First-principles data

Q: What does DFT-PBEsol give for the (010) surface of NbW [Cmmm] (9.1 Å film)?
A: The average DOS within approximately ±0.2 eV of the Fermi level is 0.848 states/eV per atom.

Task: estimate the DFT (r2SCAN) result for a (101)-oriented surface of tetragonal Ti<sub>5</sub>WCo<sub>4</sub> [P4/mmm] (11.8-Å-thick slab).
Answer: average DOS within approximately ±0.2 eV of the Fermi level 1.183 states/eV per atom

Task: estimate the vdW-DF3-opt1 result for the (11-20) surface of HfNb2VN4 [P3m1] (4.4 Å film).
Answer: average DOS within approximately ±0.2 eV of the Fermi level 0.686 states/eV per atom

Task: estimate the optB86b-vdW result for rhombohedral Co<sub>2</sub>AgAl<sub>4</sub> [R-3m].
Answer: average DOS within approximately ±0.2 eV of the Fermi level 0.558 states/eV per atom, spin polarization P close to the Fermi level -25.82 % and largest local magnetic moment (spin contribution) 0.584 Bohr magnetons

Task: estimate the DFT (r2SCAN) result for a (11-20)-oriented surface of hexagonal Hf<sub>4</sub>AuGeN<sub>2</sub> [P-6m2] (6.4-Å-thick slab) (remark: doubtful).
Answer: average DOS within approximately ±0.2 eV of the Fermi level 0.492 states/eV per atom

Task: estimate the DFT (r2SCAN) result for the (100) surface of TiW3N4 [Imm2] (7.1 Å film).
Answer: average DOS within approximately ±0.2 eV of the Fermi level 0.460 states/eV per atom

Task: estimate the DFT (r2SCAN) result for a (100)-oriented surface of orthorhombic UVC<sub>2</sub> [Pnma] (5.5-Å-thick slab).
Answer: average DOS within approximately ±0.2 eV of the Fermi level 0.690 states/eV per atom and spin polarization P close to the Fermi level 45.75 %

Task: estimate the r2SCAN+rVV10 result for a 2D sheet of monoclinic KOsOBr<sub>4</sub> [C2/m] (thickness of 2 layers) (remark: doubtful).
Answer: average DOS within approximately ±0.2 eV of the Fermi level 0.792 states/eV per atom, spin polarization P close to the Fermi level -5.94 % and largest local magnetic moment (spin contribution) 0.059 Bohr magnetons

Q: What does DFT-PBEsol give for a (0001)-oriented surface of rhombohedral Mg<sub>3</sub>Ga [R-3m] (9.9-Å-thick slab) (remark: doubtful: the k-mesh, or the interpolation on it, may be too coarse)?
A: The average DOS within approximately ±0.2 eV of the Fermi level is 0.483 states/eV per atom.

Q: What does r2SCAN+rVV10 give for a (10-10)-oriented surface of trigonal RhGe<sub>4</sub> [P3<sub>1</sub>21] (8.9-Å-thick slab)?
A: The average DOS within approximately ±0.2 eV of the Fermi level is 0.307 states/eV per atom.

Task: estimate the hybrid DFT (HSE06) result for a (10-10) slab of Ti<sub>2</sub>Rh<sub>3</sub>Cu (≈7-Å-thick layer, film plane {211} in the underlying cubic frame).
Answer: average DOS within approximately ±0.2 eV of the Fermi level 0.559 states/eV per atom

Task: estimate the r2SCAN+rVV10 result for a (11-20)-oriented surface of rhombohedral Sc<sub>4</sub>Cu<sub>2</sub>ZnAl [R-3m] (11.6-Å-thick slab).
Answer: average DOS within approximately ±0.2 eV of the Fermi level 0.795 states/eV per atom

Q: What does DFT (r2SCAN) give for a (11-20)-oriented surface of Nb<sub>2</sub>CuC MAX phase (6.2-Å-thick slab)?
A: The average DOS within approximately ±0.2 eV of the Fermi level is 0.736 states/eV per atom.

Q: What does DFT (LDA) give for trigonal InSnBi [P3m1]?
A: The average DOS within approximately ±0.2 eV of the Fermi level is 0.541 states/eV per atom and the average v<sub>F</sub> is 10.67 10⁵ m/s.

Q: What does DFT-PBEsol give for a (110)-oriented surface of tetragonal GaBi<sub>2</sub> [I4/mmm] (13.2-Å-thick slab)?
A: The average DOS within approximately ±0.2 eV of the Fermi level is 0.542 states/eV per atom.

Q: What does DFT-PBEsol give for the (010) surface of Ba2CuZn [Amm2] (14.0 Å film)?
A: The average DOS within approximately ±0.2 eV of the Fermi level is 0.842 states/eV per atom.

Task: estimate the DFT-PBEsol result for SrY4Rh5 [P4/mmm] (remark: doubtful).
Answer: average DOS within approximately ±0.2 eV of the Fermi level 0.496 states/eV per atom

Q: What does DFT (r2SCAN) give for a (110) slab of Pd<sub>4</sub>AuCu (around 12 angstroms thick, outermost gold swapped out for silver)?
A: The average DOS within approximately ±0.2 eV of the Fermi level is 1.193 states/eV per atom.

Task: estimate the hybrid DFT (HSE06) result for a (100)-oriented surface of tetragonal Pt<sub>2</sub>CuIn [I4/mmm] (8.1-Å-thick slab).
Answer: average DOS within approximately ±0.2 eV of the Fermi level 0.288 states/eV per atom

Q: What does DFT-PBEsol give for the (110) surface of MoCu [P4/mmm] (3.6 Å film)?
A: The average DOS within approximately ±0.2 eV of the Fermi level is 0.658 states/eV per atom.

Q: What does DFT (r2SCAN) give for WC-type ZrSe [P-6m2]?
A: The average DOS within approximately ±0.2 eV of the Fermi level is 0.099 states/eV per atom.

Q: What does DFT (r2SCAN) give for NbRh8 [I4/mmm]?
A: The average DOS within approximately ±0.2 eV of the Fermi level is 1.049 states/eV per atom.

Q: What does vdW-DF-cx give for a (101)-oriented surface of tetragonal Ca<sub>3</sub>Mg<sub>4</sub> [I4/mmm] (11.1-Å-thick slab) (remark: doubtful)?
A: The average DOS within approximately ±0.2 eV of the Fermi level is 0.741 states/eV per atom.

Q: What does DFT-PBEsol give for tetragonal TiRh<sub>4</sub>Al<sub>5</sub> [P4/mmm]?
A: The average DOS within approximately ±0.2 eV of the Fermi level is 0.338 states/eV per atom, the Voigt–Reuss–Hill shear modulus is 98.06 GPa, the Young's modulus (Voigt–Reuss–Hill average) is 249.1 GPa, the C11 is 316.7 GPa, the C12 is 111.0 GPa and the C13 is 136.3 GPa.

Q: What does hybrid DFT (HSE06) give for the (100) surface of Y5Bi4Se [I4/m] (9.7 Å film) (remark: doubtful)?
A: The average DOS within approximately ±0.2 eV of the Fermi level is 0.352 states/eV per atom.

Task: estimate the hybrid DFT (HSE06) result for a (100)-oriented surface of tetragonal MgCuZn<sub>2</sub>Se<sub>4</sub> [I-42m] (14.0-Å-thick slab).
Answer: average DOS within approximately ±0.2 eV of the Fermi level 0.306 states/eV per atom

Q: What does r2SCAN+D3(BJ)-ATM give for beta-ZrSi?
A: The average DOS within approximately ±0.2 eV of the Fermi level is 0.254 states/eV per atom and the average v<sub>F</sub> is 5.137 10⁵ m/s.

Q: What does DFT-PBEsol give for a (110) slab of ZrPd<sub>2</sub>In (around 7 angstroms thick, outermost indium swapped out for aluminum) (remark: doubtful)?
A: The average DOS within approximately ±0.2 eV of the Fermi level is 0.669 states/eV per atom.

Q: What does hybrid DFT (HSE06) give for a (010)-oriented surface of monoclinic Ca<sub>3</sub>Ga<sub>2</sub>Ge<sub>4</sub> [C2/m] (8.2-Å-thick slab) (remark: doubtful: the cells may differ in a second way, such as a distortion that only some of them made, so their differences needn't come from the stated change)?
A: The average DOS within approximately ±0.2 eV of the Fermi level is 0.193 states/eV per atom.

Q: What does r2SCAN+SOC give for tetragonal Gd<sub>2</sub>CuO<sub>4</sub> [I4/mmm]?
A: The average DOS within approximately ±0.2 eV of the Fermi level is 0.099 states/eV per atom, the largest local magnetic moment (spin contribution) is 6.726 Bohr magnetons and the maximum absolute site-resolved orbital moment m<sub>orb</sub> is 0.011 Bohr magnetons.

Task: estimate the SCAN+rVV10 result for a (110)-oriented surface of cubic Mn<sub>2</sub>IrAl [F-43m] (8.3-Å-thick slab).
Answer: average DOS within approximately ±0.2 eV of the Fermi level 0.485 states/eV per atom, spin polarization P close to the Fermi level 1.00 % and largest local magnetic moment (spin contribution) 4.128 Bohr magnetons

Q: What does BEEF-vdW give for a (001)-oriented surface of triclinic FeCo<sub>4</sub>Ni<sub>7</sub> [P-1] (6.0-Å-thick slab)?
A: The average DOS within approximately ±0.2 eV of the Fermi level is 1.087 states/eV per atom, the spin polarization P close to the Fermi level is -78.07 % and the largest local magnetic moment (spin contribution) is 2.779 Bohr magnetons.